An O-site vacancy in rutile (titanium dioxide) (charge 0, spin 1, about C1 symmetry, nucleus: Ti with 6 O at 2.00 to 2.03 Å, with the most spin) was studied in r²SCAN on HSE06 geometries (remark: hardly checked against measurements for such a metal; much of the isotropic part may be the PAW potential's error; the orbital term is left out, and may be large; in a test radical the isotropic part was over 25% off the all-electron value), where its isotropic ⁴⁷Ti hyperfine coupling a equals 4.33 MHz.